Calculated properties

| Formula | System | Theory | Closest Cl-Ni approach [angstrom] | Closest Cl-Si approach [angstrom] | Bader charge of the Cl solute [e] | Segregation-induced normal expansion of the grain boundary, relative to the undecorated boundary [angstrom] |
|---|---|---|---|---|---|---|
| chlorine substituted for silicon at the (110) twin boundary in MnP-structured NiSi | GB solute coverage = 1.47 atoms nm⁻² | r2SCAN meta-GGA | 2.25 | 2.82 | -0.58 | 0.08 |